Simulation summary

- CrGa2O4 in Fd-3m: DFT-PBE (remark: not the ground state) magnetic moment per atom 0.00 Bohr magnetons per atom
- Pb2NiWO6 (lead nickel tungstate) in Fm-3m, -1% strain applied along the [001] axis: DFT-r2SCAN magnetic moment per atom 0.20 Bohr magnetons per atom